Simulation summary

With r2SCAN+rVV10, we obtain for an N atom (in C8H25MoN4; bonded to H, 2 C and Mo) of reacted Mo(NMe2)4 (turned into C8H25MoN4 (with H from the slab, on O)) on amorphous SiO2 surface with OH at an areal density of 4.1 nm⁻² (coverage 0.69 per nm²) (remark: one small patch, and a learned potential made the glass; the surface is metastable, as it has a lower form; other products may be lower) a nitrogen–hydrogen bond length of 1.02 Å, a nitrogen–carbon bond length of 1.47 Å, a nitrogen–molybdenum bond length of 2.37 Å and a height above the topmost non-hydrogen atom of the adsorbate-free surface of -0.1 Å. With r2SCAN+rVV10, we obtain for a surface N atom (bonded to 2 H and Si, and to Al of the adsorbate; donating an H bond to N; level with the adsorbate-free surface's top heavy atom; one of 2 alike) beside the adsorbed product of the step N-AlMe2* + NH3 → N-AlMe(NH2)* + CH4 (earlier: AlMe3 monomer binds at N-H and loses Me as CH4) on (0001) face of beta-Si3N4 bearing 6.0 NH2 and 6.0 NH species per square nanometre (coverage 0.67 per nm²) (remark: the product may have lower forms) a nitrogen–hydrogen bond length of 1.02 Å, a nitrogen–silicon bond length of 1.78 Å, a length of the N-Al bond to the adsorbed species of 2.23 Å and a H-bond distance between its own H and the accepting N atom of 2.16 Å.